Calculated properties

According to a mean-field microkinetic model on optB88-vdW//rev-vdW-DF2 (worse than guessing on published processes), thermal ALD of TaSi₂ on Si-terminated TaSi₂(101̄2) using Ta(N(CH₃)₂)5 followed by SiH₂I₂ (doses: 10 Pa for 2 s then 100 Pa for 10 s, with 5 s purges) (remark: this model missed its lab check; the model has no sink for the precursor's carbon, so any that stays limits growth; saturation is unsure, as dense layers rebuild the surface; no growth of TaSi2, with solid Si3N4 favoured; that may be false, as this functional puts deposition too far uphill; not yet steady) has a net Si GPC at 200 °C of 0.0055 atoms/nm², a net Ta GPC at 200 °C of 0.00 atoms/nm², a net Si GPC at 400 °C of 0.010 atoms/nm² and a net Ta GPC at 400 °C of 0.0051 atoms/nm².